Simulation summary

With DFT (r2SCAN), we obtain for TlYSe2 (P63/mmc) (+2% biaxial strain in the (0001) plane) a strain normal to the (0001) plane of -1.417 %.

Calculations on ordered Sn0.1Ge0.3Si0.6 (I-4m2) (-1% uniaxial strain along [110]) with GFN1-xTB (tight binding) (remark: without LO-TO splitting) yield a top optical phonon of 464 cm-1.

With r²SCAN+D3(BJ), we obtain for Zn3Hg3Se4Te2 (Cm) (at 2 GPa) a volume of 27 Å³/atom.

With DFT (r2SCAN), we obtain for NiVTa2 (P4/mmm) a density of states within about 0.2 eV of the Fermi level of 1.007 states/eV per atom and a mean Fermi velocity of 3.323 10⁵ m/s.

With DFT (r2SCAN), we obtain for Ru2SrS4O2 (C2) (-2% biaxial strain in the (001) plane) a density of states within about 0.2 eV of the Fermi level of 0.538 states/eV per atom, an energy relative to the unstrained cell of 8.094 meV/atom and a mean in-plane stress, positive in tension of -3.335 GPa.

With HISS, we obtain for In2Ag2SeS3 (Pm) an energy of mixing from AgInS2 and AgInSe2 in the Pmn21 structure of -0.026 meV/atom.

With r²SCAN+D3(BJ), we obtain for Hf4N4AtBr3 (Fmm2) an energy of formation of -1.9 eV/atom.

Calculations on SnSrSSe (Pmm2) with DFT (LDA) yield an energy of formation of -1.3 eV/atom.